DFT results

We ran r2SCAN on an O atom (bonded to 3 Ga; 3.27 Å from the defect) at an O vacancy holding one H (charge +1; as H on metal; the missing O was bonded to 3 Ga; nearest metals Ga at 1.6 Å, Ga at 1.9 Å, Ga at 3.0 Å, Ga at 3.2 Å and Ga at 3.6 Å) in a-GaZnO (Ga:Zn = 5:1) (remark: such values missed their lab check; a learned potential made the glass; includes a lasting rearrangement of the glass) and found that its ¹⁷O quadrupole coupling constant (C_Q) is 5.28 MHz and its electric field gradient asymmetry parameter is 0.72.
We ran r2SCAN on platinum dialuminide in Fm-3m, No. 225 (fluorite structure, [100] tension superimposed on a constant hydrostatic tension of 2 GPa, other stress components relaxed, stress and strain relative to the hydrostatic state) (remark: past the first instability in r2SCAN) and found that its length of the most stretched Al–Al bond at 10% tensile strain is 3.260 Å, its length of the most stretched Al–Al bond at 12.5% tensile strain is 3.334 Å, its length of the most stretched Al–Al bond at 15% tensile strain is 3.408 Å, its length of the most stretched Al–Al bond at 17.5% tensile strain is 3.482 Å, its length of the most stretched Al–Al bond at 20% tensile strain is 3.557 Å and its length of the most stretched Al–Al bond at 22.5% tensile strain is 3.631 Å.
When Sr+Ta co-substituted ZrO2 with the tetragonal P42/nmc structure (cation-site fractions: 6.25% Sr, 12.5% Ta) (stress-free, Zr26Ta4Sr2O64 SQS supercell, one configuration) is calculated with r2SCAN (remark: not checked against measurements; the tetragonal cell is distorted, and is tetragonal only on average), the shortest pseudocubic lattice parameter is 5.110 Å, the median of the three pseudocubic lattice parameters is 5.135 Å and the longest pseudocubic lattice constant is 5.348 Å.
We ran DD-r2SCAN on S(Ge)-Bi(Ge) in diamond-cubic germanium in Fd-3m, No. 227 (μ_tot(q = 0) = 1 μB, μ_tot(q = -1) = 0 μB) (remark: it has rearranged away from the named sites; one charge is never the lowest (negative U)) and found that its total mass-weighted distortion ΔQ (0/-1) is 5.58 amu^½ Å and its maximum displacement of any atom between the q = 0 and q = -1 geometries is 0.40 Å.